Li$_3$Ca$_2$NpS$_6$ in C2/m, #12 was studied in r2SCAN shifted to the HSE06 gap, where its n (λ = 589 nm, E nearly ⊥ bc) equals 2.49, its refractive index n for 589 nm light polarised at 12° to the c axis equals 2.52 and its n(589 nm) at 14° from the b axis equals 2.56.
Within r2SCAN, Sr$_2$EuPtO$_6$ in P2$_1$/c, #14 is found to have a Sr 4d partial density of states at the Fermi level per eV per Sr atom of 0.059, a Eu 5d partial density of states at the Fermi level per eV per Eu atom of 0.033, a Eu 4f partial density of states at the Fermi level per eV per Eu atom of 1.05, a Pt 5d partial density of states at the Fermi level per eV per Pt atom of 1.37 and an O 2p partial density of states at the Fermi level per eV per O atom of 0.38.